1. In₃AlN₃As (space group Cm): r2SCAN mean bond length between the As site and its 4 nearest neighbours 2.487 angstrom
2. Ru₄GeSi₃ (space group R3), P = 8 GPa: PBEsol (remark: without LO-TO splitting) highest optical phonon frequency at Γ 452 cm-1